When LaAu3Al3 (100) in Pmmn, No. 59 (8.8 Å thick film) is calculated with r²SCAN, the mean nearest-neighbor separation is 2.647 Å, the slab thickness between the outermost nuclei is 6.809 Å and the shortest interatomic distance d_min is 2.536 Å. We ran HSE06 on trihafnium tetranitride (001) in C2/m, No. 12 (16.2 Å thick film) and found that its mean nearest-neighbor separation is 2.107 Å, its slab thickness between the outermost nuclei is 14.46 Å and its shortest interatomic distance d_min is 2.017 Å. We ran r²SCAN on TiPd2Au4 (100) in C2/m, No. 12 (9.0 Å thick film) and found that its mean nearest-neighbor separation is 2.749 Å, its slab thickness between the outermost nuclei is 8.231 Å and its shortest interatomic distance d_min is 2.700 Å. When a (10-11) film of Cr8Ru5 (about 8 Å thick, with Mo for the outermost Cr) is calculated with PBEsol, the mean nearest-neighbor separation is 2.366 Å, the thickness d from the bottommost to the topmost atom is 7.317 Å and the distance from a substituted site to the nearest host atom in the film is 2.416 Å. We ran HSE06 on Cs3GaF6 (11-20) in R-3, No. 148 (10.1 Å thick film) and found that its mean nearest-neighbor separation is 2.210 Å, its slab thickness between the outermost nuclei is 9.194 Å and its shortest interatomic distance d_min is 1.863 Å. When UWC2 (001) in Pnma, No. 62 (16.5 Å thick film) is calculated with r²SCAN, the mean nearest-neighbor separation is 2.157 Å, the slab thickness between the outermost nuclei is 15.83 Å and the shortest interatomic distance d_min is 1.985 Å. When PbNbF6 (001) in Fm-3m, No. 225 (8.8 Å thick film) is calculated with r²SCAN, the mean nearest-neighbor separation is 2.007 Å, the slab thickness between the outermost nuclei is 7.790 Å and the shortest interatomic distance d_min is 1.863 Å. We ran r2SCAN+D3(BJ) on a two-dimensional (2D) nanosheet of PdCuBr6 in C2/m, No. 12 (2 ML) and found that its mean nearest-neighbor separation is 2.463 Å, its thickness d from the bottommost to the topmost atom is 8.771 Å and its avg. interlayer spacing is 5.405 Å.